Hf₂₆N₃₅ (hafnium nitride) (#12), (001) face; r2SCAN meta-GGA; work function Φ 5.5 eV
Ba₂Pt₃Ge₃ (barium platinum germanide) (#193), (0001) face; r²SCAN+rVV10; work function Φ 1.8 eV
TaMo₂Ga₂B₄ (tantalum molybdenum gallium boride) (#131), (001) face; r2SCAN meta-GGA; work function Φ 4.0 eV
Ni3RhTe8 (R-3), (10-11) surface; r2SCAN meta-GGA; work function Φ 4.8 eV